Simulation summary

[r2SCAN] indium gallium oxide (amorphous, 1 In per 1 Ga), metal with a share of the trapped electrons at an O vacancy holding one H (charge -1; with two electrons trapped on metals) (remark: such values missed their lab check; a learned potential made the glass; some sites may ionize in a larger cell; most sites are probably less stable than at charge +1): site-averaged magnitude of the ⁷¹Ga NMR quadrupolar coupling C_Q (4 such Ga sites) = 27.3 MHz, absolute ⁷¹Ga C_Q (lowest of 4 sites where that metal is Ga) = 12.2 MHz, absolute ⁷¹Ga C_Q (highest of 4 sites where that metal is Ga) = 52.8 MHz, std. dev. (1σ) of abs(C_Q) for ⁷¹Ga over 4 sites where the atom is Ga = 18.0 MHz
[LAK on r2SCAN geometries] amorphous InGaZnO4 generated with a cooling rate of 270 K/ps, nearest metal to an H on metal at an O vacancy holding one H (charge -1; with two electrons trapped on metals) (remark: such values missed their lab check; a learned potential made the glass; most sites may ionize in a larger cell; some sites aren't minima in HSE06; some sites include a lasting rearrangement of the glass; most sites are probably less stable than at charge +1): site-averaged magnitude of the ⁷¹Ga NMR quadrupolar coupling C_Q (13 such Ga sites) = 21.9 MHz, absolute ⁷¹Ga C_Q (lowest of 13 sites where that metal is Ga) = 7.8 MHz, absolute ⁷¹Ga C_Q (highest of 13 sites where that metal is Ga) = 38.9 MHz, std. dev. (1σ) of abs(C_Q) for ⁷¹Ga over 13 sites where the atom is Ga = 7.8 MHz, size of the quadrupole coupling C_Q of ⁷¹Ga (mean over the 9 sites where it's bonded to 3 O and 1 H) = 23.7 MHz, size of the quadrupole coupling C_Q of ⁷¹Ga (mean over the 3 sites where it's bonded to 4 O and 1 H) = 18.1 MHz